Calculated properties

rev-vdW-DF2 run on Ru(EtCp)2 adsorbed on Ru(0001) precovered with 7.5 O per nm², 1.59 nm² cell finished: shortest adsorbate-to-substrate C–Ru bond distance = 2.35 Å, maximum C-C bond length within the adsorbate = 1.53 Å, max. Ru-C bond length (adsorbate) = 2.23 Å, carbon–hydrogen bond length in the adsorbate = 1.14 Å